Computed values

crystal & system & theory & remark & result \\
\hline
WOF$_{4}$(g) + (CH$_{3}$)$_{3}$CNH$_{2}$(g) → WO((CH$_{3}$)$_{3}$CNH)F$_{3}$(g) + HF(g) & - & ωB97M-V//ωB97X-D3(BJ) & this method missed its lab check on activation energies; the saddle lies below the separated products & enthalpy of the singlet transition state relative to the separated reactants at 298 K 21.4 kJ/mol \\
the gas-phase abstraction WO2Cl2 + SiCl3 → WO2Cl + SiCl4 & - & CCSD(T)//ωB97X-D3(BJ) & the same calculation in ωB97M-V missed its lab check on activation energies; strong spin-orbit coupling is left out; its basis overbinds saddles with such heavy atoms, so the barrier is probably too low & ΔH‡(298 K) relative to separated reactants on the doublet surface 17.5 kJ/mol \\
the gas-phase protolysis SiF4 + CH3C(O)OH → SiF3OC(CH3)(O) + HF & - & PBE0-D3(BJ)//ωB97X-D3(BJ) & the same calculation in ωB97M-V missed its lab check on activation energies; the saddle lies below the separated products; part of the path wasn't followed, so the barrier may be higher & enthalpy of the singlet transition state relative to the separated reactants at 298 K 31.3 kJ/mol \\
gas-phase abstraction Rh(EtCp)(chd) + F → Rh(cyclo[C(CHCH3)CHCHCHCH])(chd) + HF & chd: 1,3-cyclohexadiene & PBE0-D3(BJ)//ωB97X-D3(BJ) & the same calculation in ωB97M-V missed its lab check on activation energies & ΔH‡(298 K) relative to separated reactants on the doublet surface -157.8 kJ/mol \\
the gas-phase oxidative addition Rh(EtCp) + HI → RhH(EtCp)I & - & PW6B95-D3(BJ)//ωB97X-D3(BJ) & the same calculation in ωB97M-V missed its lab check on activation energies & 298 K activation enthalpy for the triplet channel measured from the separated-reactant asymptote -67.8 kJ/mol \\
AlH(CH$_{3}$)$_{2}$(g) + HN(CH$_{3}$)$_{2}$(g) → AlH(N(CH$_{3}$)$_{2}$)(CH$_{3}$)(g) + CH$_{4}$(g) & - & CCSD(T)//ωB97X-D3(BJ) & the same calculation in ωB97M-V missed its lab check on activation energies & enthalpy of the singlet transition state relative to the separated reactants at 298 K 8.6 kJ/mol \\
protonolysis reaction Si(OCH$_{3}$)$_{3}$(OH)(g) + H$_{2}$O(g) → Si(OCH$_{3}$)$_{2}$(OH)$_{2}$(g) + CH$_{3}$OH(g) & - & r2SCAN-D4//ωB97X-D3(BJ) & the same calculation in ωB97M-V missed its lab check on activation energies & enthalpy of the singlet transition state relative to the separated reactants at 298 K 69.3 kJ/mol \\
exchange reaction Al(CH$_{3}$)$_{2}$Cl(g) + GeH$_{4}$(g) → AlH(CH$_{3}$)Cl(g) + GeH$_{3}$CH$_{3}$(g) & - & ωB97M-V//ωB97X-D3(BJ) & not checked against measurements & enthalpy of the singlet transition state relative to the separated reactants at 298 K 120.9 kJ/mol \\
the gas-phase protolysis Al(CH3)2Cl + CH3C(O)OH → Al(CH3C(O)O)(CH3)Cl + CH4 & - & PBE0-D3(BJ)//ωB97X-D3(BJ) & the same calculation in ωB97M-V missed its lab check on activation energies & enthalpy of the singlet transition state relative to the separated reactants at 298 K -92.7 kJ/mol \\
the gas-phase protolysis W(OH)2F4 + H2O → W(OH)3F3 + HF & - & r2SCAN-D4//ωB97X-D3(BJ) & the same calculation in ωB97M-V missed its lab check on activation energies & enthalpy of the singlet transition state relative to the separated reactants at 298 K 40.1 kJ/mol \\
abstraction AlH(CH$_{3}$)$_{2}$(g) + Br(g) → AlH(CH$_{2}$)(CH$_{3}$)(g) + HBr(g) & - & r2SCAN-D4//ωB97X-D3(BJ) & the same calculation in ωB97M-V missed its lab check on activation energies; the saddle lies below the separated products & ΔH‡(298 K) relative to separated reactants on the doublet surface 4.0 kJ/mol \\
exchange reaction Sn(CH$_{3}$)$_{4}$(g) + SiCl(CH$_{3}$)$_{3}$(g) → Sn(CH$_{3}$)$_{3}$Cl(g) + Si(CH$_{3}$)$_{4}$(g) & - & PW6B95-D3(BJ)//ωB97X-D3(BJ) & not checked against measurements & enthalpy of the singlet transition state relative to the separated reactants at 298 K 191.3 kJ/mol \\